Computed values

Within r²SCAN, a (001)-oriented surface of tetragonal Sr4Bi2Te in I-42d is found to have an E_surf of 0.59 J/m^2.
Within r²SCAN+rVV10, a (0001)-oriented surface of trigonal Pt2SnO6 in P-31m is found to have an E_surf of 0.21 J/m^2.